Simulation summary

| Compound | Space group | Case | Theory | Remark | Result |
|---|---|---|---|---|---|
| magnesia | - | pair made of a gallium substitutional on magnesium and a boron substitutional on magnesium, defect charge of 0 | DFT (r2SCAN) | such values missed their lab check | initial-state O 1s binding-energy shift from the perfect crystal (one atom 3.6 Å from the defect's centre) -1.07 eV; initial-state O 1s binding-energy shift from the perfect crystal (one atom 3.7 Å from the defect's centre) -1.08 eV |
| monoclinic ZrO2 | P21/c | Ga on Zr's site next to Ga on Zr's site, charge 0 | DFT (r2SCAN) | such values missed their lab check | initial-state O 1s binding-energy shift from the perfect crystal (one atom 3.1 Å from the defect's centre, the lower in value of 2 sorts there) -0.55 eV; initial-state O 1s binding-energy shift from the perfect crystal (one atom 3.1 Å from the defect's centre, the higher in value of 2 sorts there) -0.48 eV; initial-state O 1s binding-energy shift from the perfect crystal (one atom 3.2 Å from the defect's centre, the lower in value of 2 sorts there) -0.31 eV; initial-state O 1s binding-energy shift from the perfect crystal (one atom 3.2 Å from the defect's centre, the higher in value of 2 sorts there) -0.02 eV; initial-state O 1s binding-energy shift from the perfect crystal (one atom 3.8 Å from the defect's centre) 0.23 eV; initial-state O 1s binding-energy shift from the perfect crystal (one atom 3.9 Å from the defect's centre) 0.19 eV |
| monoclinic hafnia | - | pair made of a titanium substitutional on hafnium and a calcium substitutional on hafnium, defect charge of -2 | DFT (r2SCAN) | such values missed their lab check | initial-state O 1s binding-energy shift from the perfect crystal (one atom 4.2 Å from the defect's centre) -0.82 eV |
| monoclinic gallium(III) oxide | - | pair made of a native gallium interstitial and a sulfur substitutional on oxygen, charge state +3, Ga site with 4 O neighbours at 1.84–1.87 Å and O site with 3 Ga neighbours at 1.84–1.94 Å | DFT (r2SCAN) | such values missed their lab check | initial-state O 1s binding-energy shift from the perfect crystal (one atom 1.5 Å from the defect's centre) 0.72 eV; initial-state O 1s binding-energy shift from the perfect crystal (one atom 2.0 Å from the defect's centre, the lower in value of 2 sorts there) 1.00 eV; initial-state O 1s binding-energy shift from the perfect crystal (one atom 2.0 Å from the defect's centre, the higher in value of 2 sorts there) 1.70 eV; initial-state O 1s binding-energy shift from the perfect crystal (one atom 2.1 Å from the defect's centre, the lower in value of 2 sorts there) 0.68 eV; initial-state O 1s binding-energy shift from the perfect crystal (one atom 2.1 Å from the defect's centre, the higher in value of 2 sorts there) 1.31 eV; initial-state O 1s binding-energy shift from the perfect crystal (one atom 2.5 Å from the defect's centre) 1.32 eV |
| HZO | Pc | pair made of a gallium substitutional on hafnium and an aluminum substitutional on zirconium, ferroelectric orthorhombic phase with alternating (001) planes of Hf and Zr, q = -2 | DFT (r2SCAN) | such values missed their lab check | initial-state O 1s binding-energy shift from the perfect crystal (one atom 2.9 Å from the defect's centre, the higher in value of 2 sorts there) -0.45 eV; initial-state O 1s binding-energy shift from the perfect crystal (one atom 3.0 Å from the defect's centre) -0.18 eV; initial-state O 1s binding-energy shift from the perfect crystal (one atom 3.1 Å from the defect's centre) -0.20 eV; initial-state O 1s binding-energy shift from the perfect crystal (one atom 3.2 Å from the defect's centre) -0.53 eV; initial-state O 1s binding-energy shift from the perfect crystal (one atom 3.6 Å from the defect's centre) -0.32 eV; initial-state O 1s binding-energy shift from the perfect crystal (one atom 4.2 Å from the defect's centre) -0.67 eV |
| alpha-quartz SiO2 | P3221 | Al on Si's site next to interstitial Li, charge 0 | DFT (r2SCAN) | such values missed their lab check | initial-state O 1s binding-energy shift from the perfect crystal (mean over 2 atoms 1.3 Å from the defect's centre) -0.64 eV; initial-state O 1s binding-energy shift from the perfect crystal (one atom 2.6 Å from the defect's centre) -1.23 eV; initial-state O 1s binding-energy shift from the perfect crystal (one atom 2.7 Å from the defect's centre) -1.24 eV; initial-state Si 2p binding-energy shift from the perfect crystal (mean over 2 atoms 2.7 Å from the defect's centre) -0.27 eV; initial-state O 1s binding-energy shift from the perfect crystal (mean over 2 atoms 3.1 Å from the defect's centre) 0.78 eV; initial-state O 1s binding-energy shift from the perfect crystal (mean over 2 atoms 3.5 Å from the defect's centre) 0.00 eV |